First-principles data

formula	space group	case	theory	remark	result
Be₂Si₂PSbAs₂	P1, No. 1	-	DFT-r2SCAN	-	hole mass (harmonic mean over directions) 0.266 m_e
1T-niobium diselenide	-	-	SG4	-	density of states within about 0.4 eV of the Fermi level 0.538 states/eV per atom
YAu₂(001) surface	I4/mmm, No. 139	t_film = 4.5 Å	DFT (LDA)	-	work function 4.86 eV
In₃Ga₂As₂Sb₃	I4̄m2, No. 119	-	optB88-vdW	doubtful: it includes the strain energy of another functional's geometry	formation energy -0.13 eV/atom
PdRh₂S₄	I4₁/amd, No. 141	-	DFT-r2SCAN	-	lattice constant a 7.006 Å; lattice constant c 9.907 Å
TiVMoCo	P4mm, No. 99	Cu dopant on a Co site (Cu_Co), substitution level 1/8	r2SCAN+rVV10	-	density of states within about 0.4 eV of the Fermi level 0.898 states/eV per atom
HfPd3Al2	P-3m1	-	DFT-r2SCAN	-	lattice constant a 4.451 Å; lattice constant c 10.93 Å; density 9.769 g/cm³; mean distance to the nearest neighbour 2.651 Å; shortest distance between two atoms 2.554 Å
SrMg₅	P4/mmm, No. 123	K dopant on a Sr site (K_Sr), substitution level 1/9	MGGAC	doubtful	density of states within about 0.4 eV of the Fermi level 0.399 states/eV per atom